First-principles data

We ran r2SCAN+SOC on PtNi<sub>3</sub>Rh<sub>4</sub>Ge<sub>4</sub> in P-43m (under an applied pressure of 3 GPa) and found that its volume is 14.5 Å³ per atom. When Ru2Ni in Pnma is calculated with MACE-MPA-0 (machine-learned potential), the ΔH<sub>f</sub> is 0.14 eV atom⁻¹. We ran vdW-DF on Zn<sub>2</sub>PtY<sub>3</sub> in P-3m1 and found that its calculated VBM–CBM gap is 0.00 eV. When HgCd<sub>3</sub>S<sub>4</sub> in Amm2 ((010) plane strained biaxially by -1.5%) is calculated with PBEsol, the conduction-band effective mass is 0.10 m_0. We ran LDA on Pt<sub>2</sub>Sn<sub>2</sub>VS<sub>10</sub> in P-3m1 and found that its highest spin moment of any atom is 1.039 μ_B. We ran PBEsol on CuNi<sub>2</sub>Pd<sub>4</sub>Co in P4mm and found that its aggregate shear-wave velocity V<sub>S</sub> is 2.736 km/s and its Debye temperature from elastic constants is 390.7 K. We ran HSEsol+SOC on CaSF in C2/m and found that its lowest optical phonon frequency at Γ (imaginary shown as negative) is 100.9 cm-1. When Pb<sub>7</sub>S<sub>5</sub>Se<sub>2</sub> in R-3m (under an applied pressure of 6 GPa) is calculated with r2SCAN, the ΔV/V<sub>0</sub> is -8.486 %.